Within r2SCANh, tetragonal ZnAgLiBr4 in No. 82 is found to have an energy relative to the composition-weighted average of Ag2ZnBr4 and Li2ZnBr4 in their I-4 forms of 2.729 meV per atom.
tetragonal Ni4Cr in No. 87 was studied in DFT-PBEsol, where its volume per atom equals 10.4 A^3/atom.